Calculated properties

According to PBEsol, a 2D form of Sn3PtS2Se6 has a formation energy of -0.4 eV atom⁻¹.
According to PET-MAD-S 1.6 (machine-learned potential), PdTa2S4Se2 [Cm, No. 8] (remark: doubtful: it includes the strain energy of another functional's geometry) has a formation energy of -0.9 eV atom⁻¹.